compound  method  remark  ΔrE for separately adsorbed species [eV]
reaction Hf(CH3O)(MeCp)2(CH2)* → Hf(CH3O)(MeCp)2* + CH2* on Si-terminated HfSi(210) (axes b < c < a)  optB88-vdW//rev-vdW-DF2  this method puts whole depositions too far uphill  -0.07